Simulation summary

At the rev-vdW-DF2 level, interstitially dissolved nitrogen just under the stepped (211) face of rhodium (N in its lowest-energy position at 2.15–4.3 Å depth, 1.4 atoms nm⁻²) shows a maximum host-atom displacement of 0.15 Å and a host-lattice distortion energy E_dist of 0.62 eV. At the DFT-r2SCAN level, an O atom (bonded to 3 In; 3.33 Å from the defect) at interstitial H (charge -1; as a hydroxyl; nearest metals In at 2.4 Å, In at 2.7 Å, In at 2.8 Å, Ga at 2.9 Å and In at 3.4 Å) in amorphous In-Ga-Zn oxide (In:Ga:Zn = 10:1:1) (remark: such values missed their lab check; a learned potential made the glass; the structure isn't a minimum in HSE06; it may ionize in a larger cell; metals trap two of the electrons, and in HSE06 such forms are almost never as stable as charge +1; includes a lasting rearrangement of the glass) shows a ¹⁷O quadrupole coupling C_Q (eQV_zz/h) of 5.36 MHz and an electric-field-gradient (EFG) asymmetry η of 0.59. At the DFT-HSE06 level, Al on Si's site with added H near the interface of nitrided SiO2 on the polar faces of 4H-SiC (4H-SiC (0001) Si-face/SiO2 after nitridation, interface 1, 0.5 Å into the 4H-SiC) (remark: one site in one model; its depth differs with its charge; not checked against measurements) shows a dissociation energy to interstitial H 4.9 Å inside the 4H-SiC, Fermi level at the top of the 4H-SiC valence band of 2.80 eV and an Eb (positive = bound) vs. H_i at 4.9 Å depth in 4H-SiC, EF = (EV + EC)/2 of 4H-SiC of 3.01 eV. According to DFT-r2SCAN, tungsten at a substitutional site (W_C) in diamond (C) (total magnetic moment 2 μB for q = 0 and 1 μB for q = -1) (remark: such energies were too low in their lab check) has an Eem for electron capture at q = 0 (vertical, if radiative) of 0.59 eV, an optical ionization energy (vertical) for electron detrapping from charge -1 of 0.65 eV, a vertical emission energy for radiative capture of a hole by the defect in charge state -1 of 3.71 eV and a vertical optical ionization energy, hole to the valence band, initial charge state 0 of 3.76 eV.